Calculations on the reaction O-H* + Ru(tmm)(CO)3 → O-Ru(CO)3(tmm·H)* (Ru(tmm)(CO)3 = tricarbonyl(trimethylenemethane)ruthenium) at a full inhibitor layer of octylphosphonic acid (bound by OctPO3H2 + OH* → PC8H18O3* + H2O; 0.7 per nm²) on methylated amorphous SiO₂ with 2.8 Si-CH₃/nm² and 1.4 OH/nm² (model of SiOCH) (10 Pa gas pressure, 1.45 nm² cell) with transition-state theory on rev-vdW-DF2//r²SCAN+rVV10 (remark: not checked against measurements; one patch of a glass that a learned potential made; the slab may have a lower form; with estimated vibrations) yield a log10 of the rate constant of the reaction from the adsorbed state in s⁻¹ (250 °C) of -10.7.
With transition-state theory on optB88-vdW//r²SCAN+rVV10, we obtain for the reaction [C2H3O2]* + Hf(OtBu)4 → OtBu* + [C2H3O2]Hf(OtBu)3 (Hf(OtBu)4 = tetrakis(tert-butoxo)hafnium) at a full inhibitor layer of acetic acid (bound by AcOH + NH2* → C2H3O2* + NH3; 4.3 per nm²), less one molecule per cell, on a-Si₃N₄ with 4.3 NH₂/nm² and 4.3 NH/nm² (10 Pa gas pressure, 1.16 nm² cell) (remark: not checked against measurements; an unconfirmed saddle; crowded by its periodic images; its edge-sharing tetrahedra may be unusually reactive; one patch of a glass that a learned potential made; the slab has a lower form; with estimated vibrations) a log10 of the rate constant of the reaction from the adsorbed state in s⁻¹ (250 °C) of -17.7.